Computed values

With TASK, we obtain for C on Si's site with added F near the interface of SiO2 on the polar faces of 4H-SiC (5.8 Å into the 4H-SiC from interface 1, the Si face, (0001), of 4H-SiC against SiO2) (remark: one site in one model; shallow levels aren't counted; includes a wider rearrangement of the stack) a stable charge with the Fermi level at the VBM of 4H-SiC of 3 e and a stable charge with the Fermi level at the CBM of 4H-SiC of -1 e.